[HSE06] Mg4SnSiO8 (P3m1), -1% uniaxial strain along [1-100]: theoretical bandgap = 4.80 eV
[LDA] Rb3CoH6 (Fm-3m): volume per atom = 14.1 Å³ per atom
[RPA@r²SCAN] AgSbTe2 (Cmmm) (remark: doubtful: it includes the strain energy of another functional's geometry): formation enthalpy = 0.03 eV per atom; vs experiment: AgSbTe2 (Fm-3m): formation enthalpy = -44.5 kJ/mol, or -0.115 eV/atom (298 K, EMF)
[optB88-vdW] LuSe5 (Cmcm), +3% (010) biaxial strain: DOS within ~0.4 eV of EF = 0.582 states/eV per atom